Calculated properties

LAK on r²SCAN geometries predicts that an In atom (neighbours O at 2.05, 2.10, 2.12, 2.13 and 2.21 Å; nearest metal Ga at 3.04 Å; 4.11 Å from the defect) at an O vacancy (charge +1; the missing O was bonded to 1 In and 2 Ga; nearest metals Ga at 1.8 Å, In at 2.0 Å, Ga at 2.2 Å, Zn at 3.0 Å and In at 3.2 Å) in amorphous In-Ga-Zn-O (In:Ga:Zn = 2:3:1) (remark: a learned potential made the glass; this form is never the stable one in HSE06) has a s-orbital spin population in the atom's PAW sphere of 0.002 electrons, a np↑ − np↓ within the atomic PAW sphere of 0.002 electrons and a l = 2 spin population in the atom's PAW augmentation sphere of 0.001 electrons.
ωB97M-V//r²SCAN+rVV10 predicts that adsorbed HBr on a hydroxylated monoclinic ZrO₂(-111) slab with 2.3 terminal OH, 2.3 bridging OH and 2.3 H₂O per square nanometre (coverage 0.75 × 10¹⁴ cm⁻², molecular state) (remark: not checked against measurements; at best metastable, as a reacted form is lower in r2SCAN+rVV10) has an Ead (negative values indicate attraction to the surface) of -0.44 eV.
HSE06 (partly with r²SCAN force constants) + T-matrix and Boltzmann transport predicts that the As_{Mg} defect in periclase (magnesium monoxide) (charge-neutral paramagnetic centers with 1 unpaired electron, N_def = 1×10^20 cm^-3) (remark: the same calculation in r2SCAN missed its lab check; leaves out scattering by the defect's spin or reorientation) has a mode-averaged phonon scattering rate at 2 THz due solely to defect-induced mass disorder of 0.51 ns⁻¹, a mode-averaged phonon scattering rate at 3 THz due solely to defect-induced mass disorder of 4.1 ns⁻¹, a mode-averaged phonon scattering rate at 4 THz due solely to defect-induced mass disorder of 29 ns⁻¹, a mode-averaged phonon scattering rate at 6 THz due solely to defect-induced mass disorder of 160 ns⁻¹, a mode-averaged phonon scattering rate at 8 THz due solely to defect-induced mass disorder of 34 ns⁻¹ and a mode-averaged phonon scattering rate at 12 THz due solely to defect-induced mass disorder of 20 ns⁻¹.
r²SCAN molecular dynamics predicts that one impact of a neutral 25 eV Ar atom on clean Mo(110) surface (launched straight down at a 0 K slab, toward a spot 0.1 Å from the highest Mo atom, on a line 0.10 Å from a top Mo and 1.47 Å from another Mo 2.1 Å below the top) (remark: one trajectory, not a mean) has a final kinetic energy of the remaining atoms after 367 fs of 4.45 eV, a final ΔE_pot (t = 367 fs) of 8.70 eV and a dissipated energy E_diss from damping that mimics the surrounding solid (end of run, 367 fs) of 5.66 eV.
r2SCAN meta-GGA gives the Ru_{Ta} defect in rock-salt tantalum(IV) carbide (Fm-3m) (remark: not checked against measurements) a trace of the relaxation volume tensor of -1.5 Å^3, a rate of change of formation energy with (001) in-plane biaxial tensile strain of 51 meV/% and a strain derivative of the defect formation energy under uniaxial tension along [100] of 22 meV/%.
ωB97X-D3(BJ) gives the gas-phase reaction of the precursor Rh(C₂H₄)(acac) with the co-reactant GeH₄, giving RhH(C₂H₄)(GeH₃)(acac) by oxidative addition (acac: acetylacetonate) (remark: the bond is only partly broken in the product) a reaction entropy change ΔS at 298 K and a pressure of 1 bar of -148.3 J/(mol K) and a reaction zero-point energy change ΔE_ZPE of 9.9 kJ mol⁻¹.
HSE06 ΔSCF on r²SCAN geometries predicts that a random atom in amorphous In-Ga-Zn-O (In:Ga:Zn = 2:1:1) (non-defective) (remark: not checked against measurements; a learned potential made the glass) has an O 1s BE shift vs. the defect-free film's O mean (average of the 5 sites with 1 In, 1 Ga, and 1 Zn nearest neighbors) of -0.10 eV, an avg. ΔBE(Zn 2p) (16 sites, vs. mean Zn BE of the defect-free film) of -0.16 eV, a Zn 2p BE shift vs. the defect-free film's Zn mean (lowest of 16 sites) of -0.57 eV, a ΔBE(Zn 2p) relative to the Zn mean in the defect-free film (max of 16 sites) of 0.47 eV and a Zn 2p binding energy shift scatter (1σ, 16 sites) of 0.29 eV.
PBEsol (partly with r²SCAN force constants) + T-matrix and Boltzmann transport gives Ag on Zn's site in wurtzite ZnO (P63mc) (charge -1, no free-carrier scattering, 1e20 defects/cm³, averaged over directions) (remark: the same calculation in r2SCAN missed its lab check on dopants that give free carriers; the defect's scattering is probably a little low; rough, as an atom is too loosely held to be harmonic) a κL at 200 K of 33.9 W/(m·K), a κL at 400 K of 19.7 W/(m·K) and a κL at 600 K of 13.5 W/(m·K).
r²SCAN+rVV10 predicts that the reaction In* + iPrOH(g) → In(OiPr)* + H* (on O) at a top In atom (originally bonded to 5 O) on bare bixbyite In₂O₃(111) surface (in-plane supercell area: 1.78 nm2) (remark: not checked against measurements; a state may be metastable) has a ligand uptake energy (negative = exothermic) of -1.78 eV.
r²SCAN+rVV10 gives wurtzite Al₀.₇₅Sc₀.₂₅N with 4.17% of the anions replaced by As (fully relaxed Al₃₆Sc₁₂N₄₆As₂ supercell, one special quasi-random structure) an average Bader charge per Al atom of 2.48 e and an average Bader charge per N atom of -2.35 e.
RPBE gives GB diffusion of H in the Σ5 (210)[001] symmetric tilt GB of fcc Cu (remark: the same calculation in r2SCAN missed its lab check) an energy of substitutional H above the most favourable H configuration there of 0.22 eV and an excess energy of H on an interstitial site over the most favorable H configuration there of 0.00 eV.
dielectric-dependent r²SCAN hybrid on r²SCAN geometries gives Al dopant on the C lattice site at the Shockley partial with 90° between its line and Burgers vector in carbon (Fd-3m) (Burgers vector 1/6⟨112⟩, line along ⟨110⟩, glide plane (111), core structure: glide set, with the double-period reconstruction, one defect per 10.1 Å of line) (remark: the same calculation in r2SCAN missed its lab check in Si) a defect–dislocation interaction energy at defect charge q = -1, with attraction counted as positive of 3.55 eV.
rev-vdW-DF2 predicts that Al(CH₃)₃* on Al/Co-terminated CoAl(110) precovered with 6.6 Cl*/nm² (periodic surface cell of 0.91 square nanometres) (remark: this method missed its lab check on clean surfaces; an adsorbed state may be short-lived; it may split as it lands; it binds differently on the clean surface) has a change in E_ads with respect to the pristine surface (positive = less strongly bound) of 0.84 eV.
r²SCAN with HSE06 band edges predicts that the Ptᵢ defect in ferroelectric lithium metatantalate (R3c) (optimal growth conditions for doping, Pt at 0 eV on a chemical-potential scale where the pure element is 0) (remark: a lower state may be missing; an unsure finite-size correction; the guest may have taken a host atom's site; not checked against measurements) has a formation energy in the +6 charge state with the Fermi level at the valence band maximum of -9.42 eV, a formation energy in the +5 charge state with the Fermi level at the valence band maximum of -8.86 eV, a formation energy in the +4 charge state with the Fermi level at the valence band maximum of -8.12 eV and a formation energy for EF in the middle of the band gap of 2.75 eV.
HSE06 hybrid DFT predicts that a near-interfacial O vacancy in the am-Al₂O₃/ZnO(11-20) heterostructure (0.8 Å from interface 2 in a-Al₂O₃, coordinated by 2 Al and 1 Zn) (remark: one site in one model; a metastable level; not converged with the cell's size; this method missed its lab check; includes rebonding) has a vertical charge transition level above the ZnO VBM (charge 0 → +1) of 0.62 eV, a structural relaxation energy after vertical charging, q = 0 to q = +1 of 1.66 eV and a ΔQ (+1/0) of 8.8 amu^½ Å.
r2SCAN meta-GGA gives an interfacial In dangling bond backed by two P and one O, with H added, in Al₂O₃ on In-terminated InP(001) (0.3 Å into InP from its cation-terminated (001) underside, which forms interface 2 with Al₂O₃) (remark: one site in one model; the defect moves or rebonds away from this site; a lower structure may be missing; a form with H as a separate proton is probably lower; not checked against measurements) an Eb (>0 bound) vs. interstitial H at 9.1 Å in InP, EF = E_VBM(InP) of -0.48 eV.
PW6B95-D3(BJ)//ωB97X-D3(BJ) predicts that the gas-phase protolysis SiHCl2NH2 + NH3 → SiCl2(NH2)2 + H2 has a molar reaction enthalpy ΔrH at T = 298 K of -66.9 kJ mol⁻¹.
r²SCAN+rVV10 predicts that the band of the bend of GeH bonded to three Ge (2 modes per cell) at the reacting site after the step S-H* + MoO2Cl2 → S-MoO2Cl* + HCl on Ge(100)-(2×1), with one SH and one H on each dimer, and every SH on the same side of the row (1.3 nm² cell) (remark: the product may have lower forms) has an intensity-weighted harmonic frequency ΣI_iω_i/ΣI_i of 561 cm-1 and a harmonic band position after H → D exchange of 401 cm-1.
RPBE at r²SCAN's lattice gives the Va_{As}–Be_{Ga} complex in ZB gallium monoarsenide (charge 0, Cs symmetry, local vibrational mode: the 2nd highest of 3, mainly a stretch of As-Be) an ω_harm (64-site cell, 1 k-point) of 589 cm-1.
HSE06 hybrid DFT gives interstitial Si near the interface of Si4O5N2 on Si(001) (Δz = 1.6 Å into Si from interface 1, 5 Si bonded in the +2 state, 4 Si in the -1 state) (remark: one site in one model; the defect moves or rebonds away from this site) a net spin magnetic moment in charge state +1 of 1 μB, a shortest bond distance from the Si atom, to a neighboring Si, charge state +1 of 2.382 Å, an intrinsic atomic orbital charge, Si atom, q = +1 of 0.05 e and a Hirshfeld spin on the main spin-bearing atom, Si, q = +1 of 0.38 μB.
r²SCAN ΔSCF predicts that the P_{In}–Cd_{In} complex in ZB indium monophosphide (charge -1, atom: P with 3 In at 2.52 to 2.53 Å, 2.3 Å from the defect) (remark: such values missed their lab check, which had only other elements; one k-point can split like atoms by about 0.3 eV) has a P 2p core-level shift relative to the perfect crystal of -0.82 eV, an initial-state contribution to the P 2p core-level shift relative to the perfect crystal of -0.82 eV and a final-state contribution to the P 2p core-level shift relative to the perfect crystal of 0.00 eV.
r²SCAN+rVV10 predicts that a shorted capacitor of tetragonal (P4mm) PbZr0.5Ti0.5O3 (001) between TiC(001) electrodes (16 cation planes thick, ending in (Zr,Ti)O2 below and PbO above, ordered alloy, rock-salt TiC strained to fit the film, abrupt single-domain model, polarized toward the top interface, at the interface that the polarization points toward) (remark: not checked against measurements; the electrode is strained by up to 7.7%) has an interfacial separation (outermost film cations to first electrode plane) of 2.46 Å, a vertical buckling in the electrode's terminating layer at the interface of 0.86 Å, a QTAIM charge per unit area on the closer half of the electrode of 0.41 e/nm², an average net charge on the film's outermost oxygen atoms from Bader analysis of -1.24 e and a largest outward offset of the film's O from its terminal cation layer of -0.16 Å.
r²SCAN-D4/SMD//B3LYP-D4 gives the attack of F⁻(aq) that cleaves the Hf–O linkage in HfF₃–OSi(OH)₃ (a molecular model of hafnium silicate) (plus 3 explicit H2O, etchant conc. 1 M, route beginning with attachment of the incoming group to the metal) (remark: this method missed its lab check; includes the metal's uptake of water; the metal may hold too few waters; forms with a further bridge, which can be much lower, were left out) a Gibbs energy ΔG of the Hf–O bond-breaking transition state TS3 at 25 °C referenced to infinitely separated reactants of -72.5 kJ mol⁻¹.
harmonic transition-state theory on optB88-vdW//rev-vdW-DF2 predicts that the reaction Rh(EtCp)(chd)* + H* → Rh(chd)* + EtCpH* on Rh(111) precovered with 10.2 H per nm² (1.57 nm² cell, EtCpH: 1-ethylcyclopentadiene, chd: 1,3-cyclohexadiene) (remark: the same calculation in rev-vdW-DF2 missed its lab check on clean surfaces' barriers; the path may rise further; only an estimate, as no saddle converged; may be too fast, as any rise to the separated fragments isn't counted) has a base-10 logarithm of the per-site forward rate constant in s⁻¹ at 200 °C and unit coverages of 2.3, a base-10 logarithm of the per-site forward rate constant in s⁻¹ at 300 °C and unit coverages of 4.1 and a base-10 logarithm of the per-site forward rate constant in s⁻¹ at 400 °C and unit coverages of 5.4.
PBE0-D3(BJ)/SMD//B3LYP-D4 with no outer waters gives the addition of C₂H₂O₄ to [TeO(C₂O₄)(OH)₃]⁻ in water to give [TeO(C₂HO₄)₂(OH)₃]⁻ (ligand, in any protonation state: oxalate) (remark: not checked against measurements, and ωB97M-V/SMD's mean absolute error on binding constants is 9.3 log units) a log_10 K (25 °C) of -7.8.
HSE06+rVV10 on r²SCAN+rVV10 geometries predicts that one Pb atom on free-standing monolayer 1T-ZrS2 with one S vacancy in the upper face (remark: the same calculation in r2SCAN+rVV10 missed its lab check) has a depth of the deepest binding site below the free-atom energy (positive if bound) of 3.05 eV, a ΔETS for atom permeation, referenced to the gas-phase atom of 0.52 eV, a most favourable site energy, adatom on the perfect sheet taken as zero of -0.81 eV and an energy difference between the penetration transition state and an adatom on the pristine sheet, positive if the transition state is higher of 2.76 eV.
CCSD(T)//ωB97X-D3(BJ) predicts that the gas-phase dissociative electron attachment e⁻ + MoCp(OMe) → Mo(OMe)⁻ + Cp (remark: not checked against measurements) has a thermodynamic threshold (T = 0 K) of 3.59 eV.
r²SCAN + T-matrix and Boltzmann transport predicts that the Ce_{Al} defect in wurtzite aluminium nitride (charge-neutral paramagnetic centers with 1 unpaired electron, N_def = 1×10^20 cm^-3) (remark: this method missed its lab check; leaves out scattering by the defect's spin or reorientation) has a mode-averaged phonon scattering rate at 2 THz due solely to defect-induced mass disorder of 3.1 ns⁻¹, a mode-averaged phonon scattering rate at 3 THz due solely to defect-induced mass disorder of 33 ns⁻¹, a mode-averaged phonon scattering rate at 4 THz due solely to defect-induced mass disorder of 340 ns⁻¹, a mode-averaged phonon scattering rate at 6 THz due solely to defect-induced mass disorder of 120 ns⁻¹, a mode-averaged phonon scattering rate at 8 THz due solely to defect-induced mass disorder of 58 ns⁻¹ and a mode-averaged phonon scattering rate at 12 THz due solely to defect-induced mass disorder of 72 ns⁻¹.
rev-vdW-DF2 predicts that one Bi atom on free-standing monolayer 1H-NbS2 with one S vacancy in the upper face (where it lands from above) has a shortest Bi–S interatomic distance of 2.86 Å.
r2SCAN meta-GGA gives He bound to the Ta vacancy in tantalum heminitride (P-31m) (He adjacent to 3 N) (remark: not checked against measurements) an interstitial He–vacancy binding energy without zero-point correction (positive = attractive) of 3.70 eV and a ZPE-corrected binding energy of interstitial helium to the vacancy (positive for attraction) of 3.71 eV.
rev-vdW-DF2 gives an ordered monolayer of the phosphonic acid C7H9O3P (R-PO(OH)2 → RPO3H* + ½ H2, R = benzyl) on bare Co(0001) surface (2-molecule cell, 3.81 molecules/nm²) (remark: this kind of calculation missed its lab check) a d_SAM (top uncoated-surface atom to top adsorbate atom, excl. H) of 7.5 Å.
LAK on r²SCAN geometries predicts that an O atom (bonded to 3 In and 1 Ga; 3.79 Å from the defect) (the higher in coupling of 2 such) at interstitial H (charge +1; as a hydroxyl; nearest metals In at 2.5 Å, In at 2.6 Å, In at 2.8 Å, Ga at 2.8 Å and In at 3.1 Å) in amorphous indium gallium oxide with an atomic In:Ga ratio of 2:1 (remark: such values missed their lab check; a learned potential made the glass) has a nuclear quadrupole coupling constant C_Q of ¹⁷O of 3.98 MHz.